Simulation summary

- Rh(cod)Cp/purge/O3/purge cycle for thermal ALD of Rh on Rh(100), doses: 10 Pa for 2 s then 100 Pa for 10 s, with 5 s purges, cod: 1,5-cyclooctadiene: a mean-field microkinetic model on r2SCAN+rVV10//rev-vdW-DF2 (worse than guessing on published processes) (remark: this model missed its lab check; the model has no sink for the precursor's carbon, so any that stays limits growth; saturation is unsure, as dense layers rebuild the surface; self-limited growth) net areal density of Rh atoms added per cycle at 200 °C 1.4 atoms/nm², net areal density of Rh atoms added per cycle at 300 °C 1.5 atoms/nm², net areal density of Rh atoms added per cycle at 400 °C 1.2 atoms/nm²